Crystal & Space group & Case & Functional & Calculated largest E$_{g}$ near the Fermi energy [eV] & Calculated energy of the lowest unoccupied state relative to the highest occupied state [eV] \\
\hline
Ga3AlP4 & C2221 & In substituting for Ga (site 1 of 2), 1 in 12 & DFT-HSE06 & 2.292 & 2.292 \\
cesium rubidium cadmium antimonide (CsRbCd$_{2}$Sb$_{2}$) & P-3m1 & - & evGW0@r2SCAN & 0.727 & 0.727 \\